Computed values

Q: What does LDA give for RbKNaReO4 (I-4) (remark: doubtful: the cell and its end members may not have kept one structure)?
A: The mixing energy relative to RbK2ReO4 and RbNa2ReO4 in the I-4 structure is -11.40 meV atom⁻¹.